DFT results

When a (110) film of Mg4In3Ga2 (about 8 Å thick (on the ordered crystal's own axes), with Hg for the outermost In) is calculated with LDA, the vacuum work function is 4.0 eV.